Computed values

When ordered Sn₀.₅Ge₀.₅ (space group No. 164) is calculated with DFT (PBEsol), the S-wave velocity of the polycrystalline material is 1.947 km s⁻¹ and the Debye temperature derived from elastic moduli is 212.1 K. We ran DFT (PBEsol) on ordered RuGe₀.₅Si₀.₅ (space group No. 123) and found that its elastic stiffness coefficient c44 is 73.87 GPa, its direction-averaged Drude plasma frequency is 5.873 eV, its in-plane Drude plasma frequency is 6.140 eV, its Drude plasma frequency for light polarized along c is 5.297 eV, its direction-averaged ρλ is 15.31 10⁻¹⁶ Ω m² and its basal-plane ρλ is 14.29 10⁻¹⁶ Ω m². When AgNCO (space group No. 160) is calculated with PET-MAD-S 1.6 (machine-learned potential), the mean atomic volume is 15.1 Å³ per atom. When MoW₂ (space group No. 139) is calculated with DFT (PBEsol) (remark: without LO-TO splitting), the highest-frequency Γ mode without LO–TO splitting is 248 cm^-1. When Cr3Si-type Ti₃Pt is calculated with DFT (PBEsol), the EPC constant λ is 0.692 and the electron MFP at room temperature is 1.876 nm. We ran DFT (PBEsol) on Ta2VN3 (space group P-62m) and found that its B0 is 327 GPa. When NaAlSi (space group No. 129) (-1% (001) biaxial strain) is calculated with SevenNet-0 (machine-learned potential), the strain energy per atom is 0.842 meV/atom and the average in-plane stress (tensile positive) is -0.645 GPa. We ran mBJ on w-BN (space group No. 186) (+1.6% (112̄0) biaxial strain) and found that its directionally averaged hole effective mass (harmonic mean) is 0.707 m₀. We ran DFT (PBE) on LiI (space group No. 225) (-1.5% (001) biaxial strain) (remark: doubtful: the result may owe much to the strain of another method's geometry) and found that its electron effective mass m* is 0.56 m₀. When zincblende CdSe (at a pressure of 2 GPa) is calculated with DFT (PBEsol), the cell parameter a is 6.011 angstrom, the density ρ is 5.853 g cm⁻³, the ⟨dNN⟩ is 2.603 angstrom, the minimum first-shell distance around Se is 2.603 angstrom, the longest Se bond length in the first coordination shell is 2.603 angstrom and the relative change in volume ΔV/V0 is -3.457 %. When CdSe (cubic, F-43m) at ambient pressure is measured, a = 6.05 Å (300 K). When CdSe (zincblende, F-43m) at ambient pressure is measured, the density is 5.67 g/cm³. We ran DFT-LDA on InGa2PAs2 (space group I-4m2) and found that its mean atomic volume is 23.0 Å³ per atom. When TiTaRu₂ (space group No. 123) is calculated with DFT (PBEsol), the direction-averaged ρλ is 9.406 10⁻¹⁶ Ω m², the basal-plane ρλ is 10.60 10⁻¹⁶ Ω m², the ρλ figure of merit for c-axis transport is 7.683 10⁻¹⁶ Ω m², the Poisson's ratio (Hill) is 0.346, the speed of sound (longitudinal, polycrystalline) is 5.499 km s⁻¹ and the S-wave velocity of the polycrystalline material is 2.665 km s⁻¹.